Within rev-vdW-DF2, the reaction HfHCp(NH)* → HfCp(NH)* + H* on Hf/N-terminated HfN(100) is found to have a Hf-H bond length in the transition state (breaking bond) of 3.38 Å, a ν_imag of the transition state (magnitude, slab frozen) of 378 1/cm, a Bader charge on the adsorbate in the transition state (net) of -0.84 e and a ZPE correction to E_a,fwd of -0.08 eV.